Calculated properties

We ran DFT-PBEsol on palladium incorporated on the carbon sublattice in 4H-silicon carbide (4H, C(h) site, q = +2) (remark: from a small supercell, whose images affect the defect strongly) and found that its distance between Pd and its 3 nearest Si neighbours is 2.22 Å, its Pd–Si bond-stretching force constant (3 nearest Si neighbours) is 13.8 eV/Å², its Pd–Si distance (4th nearest Si atom) is 2.24 Å and its Pd–Si stretching force constant for the 4th nearest Si atom is 12.9 eV/Å².